First-principles data

Task: estimate the GGA-PBEsol result for AlPt2Pd2 (space group No. 139) (+3% strain applied along the [100] axis).
Answer: DOS within ~0.2 eV of EF 1.018 states/eV per atom and uniaxial stress (+ tensile, − compressive) 2.991 GPa